First-principles data

crystal, system, method, remark, result
interstitial hydrogen near the interface between amorphous La2O3 and the underlying amorphous HfO2, "2.6 Å from interface 1 in a-HfO2, bonded to 1 O for q = +1 and to 1 Hf + 2 La for q = -1", r²SCAN, one site in one model; not converged with the cell's size; its depth differs with its charge; the same calculation in HSE06 missed its lab check, "E_t − E_v (+1/-1), a-La2O3 2.14 eV"
interstitial oxygen near the interface between amorphous La2O3 and the underlying amorphous SiO2, "3.3 Å from interface 1 in a-La2O3, coordinated by 3 La and 1 O in the 0 charge state and by 4 La in the -2 charge state", TASK, one site in one model; the defect moves or rebonds away from this site; not converged with the cell's size; the same calculation in HSE06 missed its lab check, "E_t − E_v (0/-2), a-La2O3 0.86 eV"